rhombohedral BaRhCu2(11-20) surface (No. 166), 8.5 Å thick | r2SCAN | near-Fermi-level density of states (DOS, window half-width ≈ 0.2 eV): 0.515 states/eV per atom
tetragonal CaCo2B2N(100) surface (No. 139), 5.1 Å thick | HSE06 | theoretical band-gap energy: 0.00 eV
Ba4SbBiO (I4mm), Te substituting for Sb, 1 in 5 | LDA (remark: doubtful: it includes the strain energy of another functional's geometry) | ΔE_sub: -0.76 eV
monoclinic Zr2Mo3Ge4(100) surface (No. 14), 12.8 Å thick | HSE06 | electron work function: 4.46 eV
monoclinic CoCr2Te4(110) surface (No. 12), 11.2 Å thick | HSE12 (remark: doubtful: it includes the strain energy of another functional's geometry) | surface energy σ: 0.62 J/m2
monoclinic Ca2AlGeAs(010) surface (No. 11), 8.5 Å thick | HSE06 | theoretical E_g (direct): 0.902 eV
monoclinic NbCuTe2(001) surface (No. 11), 13.8 Å thick | MS-B86bl | electron work function: 4.02 eV
monoclinic Sc2Pd3Au4(001) surface (No. 12), 8.0 Å thick | PBEsol | surface energy σ: 1.63 J/m2
tetragonal Y4Bi3PS4 (No. 121) | LDA (remark: doubtful) | near-Fermi-level density of states (DOS, window half-width ≈ 0.4 eV): 0.102 states/eV per atom
orthorhombic Sr2Zn3 (No. 64) | PET-MAD-S 1.6 (machine-learned potential) (remark: without LO-TO splitting) | highest Γ-point phonon frequency: 152 1/cm
orthorhombic BaPtGaSnGe (No. 39) | PBEsol | V/N: 22.9 Å^3/atom
Ag6Cu5Al (Amm2), neutral B interstitial, 36-atom cell | BEEF-vdW | near-Fermi-level density of states (DOS, window half-width ≈ 0.4 eV): 0.299 states/eV per atom
CdI2-type nickel dioxide, point defect Ti_Ni, 1 out of 9 | rev-vdW-DF2 | ΔE_sub: -5.92 eV
Cd6ZnSe3Te4 (P1), neutral Te interstitial, 28-atom cell, from the pure elements | r2SCAN+SOC (remark: doubtful: it includes the strain energy of another functional's geometry) | ΔE_f: 1.89 eV
BaAg2SiS2Te2 (C2), (100) surface, 7.1 Å film | PBEsol | surface energy σ: 0.24 J/m2
trigonal Hf2TaNb3N6 (No. 156), point defect Vac_Hf^{0} (site 1 of 2), 48-site supercell, all Δμ = 0 relative to the elemental phases | PET-MAD-S 1.6 (machine-learned potential) | ΔE_f: 2.81 eV
hexagonal ScTiNi (No. 189), point defect Hf_Ti, 1 out of 9 | r2SCAN | near-Fermi-level density of states (DOS, window half-width ≈ 0.4 eV): 0.757 states/eV per atom
orthorhombic Ti6WAl5 (No. 65) | SevenNet-0 (machine-learned potential) (remark: without LO-TO splitting) | highest Γ-point phonon frequency: 253 1/cm
CaAu2AgZn2 (P-3m1), Li substituting for Zn, 1 in 12 | HSE06 | near-Fermi-level density of states (DOS, window half-width ≈ 0.4 eV): 0.332 states/eV per atom
orthorhombic MnCo2(001) surface (No. 63), 3.9 Å thick | vdW-DF2 | near-Fermi-level density of states (DOS, window half-width ≈ 0.2 eV): 1.551 states/eV per atom | spin polarization P close to the Fermi level: 4.98 % | largest atomic spin magnetic moment: 1.002 Bohr magnetons
orthorhombic Ca5MgGa2 (No. 69), point defect Sr_Ca (14-fold site), 1 out of 20 | r2SCAN | a: 11.47 Å | lattice constant b: 11.47 Å | c-axis lattice parameter: 15.56 Å | average distance from the dopant site to its 14 nearest neighbors: 3.627 Å | relative change in mean atomic volume: 0.887 %
tetragonal Ir3Pt (No. 139) | r2SCAN | a: 3.861 Å | c-axis lattice parameter: 7.755 Å
orthorhombic Cd3ZnS4 (No. 38), point defect Vac_S^{0} (next to 2 Cd and 2 Zn), 32-site supercell, all Δμ = 0 relative to the elemental phases | r2SCAN | ΔE_f: 3.31 eV
hexagonal yttrium indium oxide (No. 185), point defect W_In, 1 out of 6 | PBEsol (remark: doubtful: the moment doesn't fit the electron count, so bands are partly filled on this k-mesh) | net spin magnetisation per cell: 0.862 Bohr magnetons | largest atomic spin magnetic moment: 0.301 Bohr magnetons
tetragonal RbGdTe4 (No. 125) | PBEsol | largest atomic spin magnetic moment: 6.961 Bohr magnetons
Sc2Sn3Bi (I41/amd) | HISS | near-Fermi-level density of states (DOS, window half-width ≈ 0.4 eV): 0.370 states/eV per atom
tetragonal Hf3Ru4Fe (No. 123), point defect Vac_Fe^{0}, 32-site supercell, all Δμ = 0 relative to the elemental phases | PET-OMat-S (machine-learned potential) | ΔE_f: 1.91 eV
tetragonal V2MoFe (No. 123), point defect Cu_Fe, 1 out of 8 | r2SCAN+rVV10 (remark: doubtful: the reference from which the result counts may be unsound) | ΔE_sub: 0.39 eV
monoclinic InGa4Al3N8 (No. 8), point defect Vac_Al^{0} (site 2 of 3), 32-site supercell, all Δμ = 0 relative to the elemental phases | PBEsol | ΔE_f: 9.24 eV
A15 Ta3Au (No. 223), point defect Nb_Au, doped with 6.25% niobium | r2SCAN | near-Fermi-level density of states (DOS, window half-width ≈ 0.4 eV): 1.004 states/eV per atom
monoclinic Ag3SbTe4 (No. 12) | SCAN+rVV10 | near-Fermi-level density of states (DOS, window half-width ≈ 0.4 eV): 0.423 states/eV per atom
hexagonal Ru3Ni (No. 187), point defect Au_Ni, 1 out of 9 | PBEsol | ΔE_sub: 0.47 eV